Calculations on Zn7Cu (space group Fmmm) with PBEsol (remark: doubtful: the k-mesh, or the interpolation on it, may be too coarse) yield an electronic density of states near the Fermi level (within about 0.2 eV) of 0.303 states/eV per atom. Calculations on orthorhombic TaCu2LiSeS3 (space group Imm2) with PBEsol yield a heat of formation of -0.8 eV per atom. With MACE-MPA-0 (machine-learned potential), we obtain for tetragonal WHf4CN4 (space group I4mm) a cell volume per atom of 12 Å3/atom. Calculations on TlGa3Al3Sb7 (space group R3m) with HSE06 yield a computed energy band gap of 0.2 eV. With r2SCAN, we obtain for tetragonal NiCoTi2 (space group I4/mmm) a minimum optical phonon frequency ω_min at the Γ point (imaginary modes negative) of -76.65 cm-1. Calculations on tetragonal CuRb2Br7 (space group I4/mmm) with MS-PBEl (remark: doubtful: it includes the strain energy of another functional's geometry) yield a heat of formation of -0.8 eV per atom. Calculations on monoclinic GaCuSiSe4 (space group C2) with PET-OMat-S (machine-learned potential) yield a cell volume per atom of 24 Å3/atom. With SCAN, we obtain for CsPbBr3 (space group P4/mbm) (+2.4% biaxial strain in the (001) plane, other dimensions held) a computed minimum vertical band gap of 2.251 eV.